Calculated properties

[r²SCAN+rVV10] A15 Nb3Al: volume = 17.5 Å³ per atom
[PBEsol] Au3Cd2 [C2/m]: density of states within about 0.2 eV of the Fermi level = 0.268 states/eV per atom